{"compound": "gas-phase reaction Al(C2H5)Br2 → AlBr2 + C2H5", "method": "PBE0-D3(BJ)", "remark": "not checked against measurements", "reaction enthalpy at 298 K [kJ/mol]": 303.8, "reaction entropy at 298 K and 1 bar [J/(mol K)]": 179}